Calculated properties

formula  space group  functional  result
Y2ZrN2F2  R-3m  r2SCAN+D4  volume 13.4 A^3/atom
tetragonal ZrHgTl6  P4mm, no. 99  a search for other structures (r2SCAN, from learned potentials' guesses)  energy of the lowest competing structure found in a search relative to this crystal 2 meV per atom